First-principles data

* Pt-Pd-Ni compound Pt2Pd3Ni3 (Pmmm): DFT (PBEsol) density 13.90 g/cm³, mean distance to the nearest neighbour 2.609 Å, lattice constant a 3.793 Å, lattice constant b 3.794 Å, lattice constant c 7.352 Å, mean distance from the Pt site to its 12 nearest neighbours 2.656 Å
* Cs2CeI6 (P-3m1): SOGGA11 computed smallest direct gap 0.976 eV
* Ca4NiSe5 (R-3m): DFT (r2SCAN) formation energy -1.85 eV/atom
* Co-Cu compound CoCu (P4/nmm), at 10 GPa: PBEsol+SOC (remark: doubtful: it includes the strain energy of another functional's geometry) enthalpy relative to the P-3m1 structure 48.89 meV/atom
* cubic calcium metasilicate perovskite, -2.25% biaxial strain in the (001) plane: WC mean electron effective mass 0.51 m_e
* Ru-Pt-Ni-Al compound RuPt4NiAl4 (Amm2): DFT (r2SCAN) density 11.89 g/cm³, mean distance to the nearest neighbour 2.487 Å, lattice constant a 7.720 Å, lattice constant b 2.906 Å, lattice constant c 13.05 Å, mean distance from the Al site to its first shell of neighbours 2.529 Å
* XeC2O4F2 (C2/m): RS-DDH computed band gap 7.36 eV
* L12 YPd3 (Pm-3m): PET-OMAD-S (machine-learned potential) lowest optical phonon at the zone centre (negative if imaginary) 126.5 cm⁻¹
* orthorhombic perovskite yttrium scandate, -1% uniaxial strain along [001]: evGW0@r²SCAN computed band gap 7.17 eV; vs observed: YScO3 (amorphous): band gap 6.0 eV (film)
* copper chromium telluride (CuCrTe2) (R-3m): DFT (PBEsol) elastic constant C12 27.48 GPa, elastic constant C13 43.39 GPa, elastic constant C33 193.9 GPa, elastic constant C44 3.15 GPa, largest spin moment on one atom 3.030 μB, Poisson's ratio (Hill average) 0.392
* Ti-Ta-Cu-Pt compound TiTaCu5Pt (Pmm2), -2.4% biaxial strain in the (001) plane: DFT (PBEsol) computed band gap 0.00 eV
* BaGeS2O8 (R-3m): MACE-MPA-0 (machine-learned potential) lowest optical phonon at the zone centre (negative if imaginary) -55.73 cm⁻¹